## Be5Ti (#191)
GGA-PBEsol results
compression modulus: 130 GPa

## Hf2ZrTi3Nb3Ga3 (#35)
GGA-PBEsol results
compression modulus: 130 GPa

## ZrFe3Co2 (Imm2)
MACE-MPA-0 (machine-learned potential) results
compression modulus: 174 GPa

## Pb3S2Br2 (#12)
PET-OMAD-S (machine-learned potential) results
compression modulus: 16 GPa

## AlPt (#221), at the lattice parameters of ScPt
r²SCAN results
compression modulus: 61 GPa

## Nb2Mn (#139)
GGA-PBEsol results
compression modulus: 216 GPa

## SrPbCl2I2 (#2)
rVV10 results
compression modulus: 23 GPa

## GeSiS4 (I-4)
GGA-PBEsol results
compression modulus: 24 GPa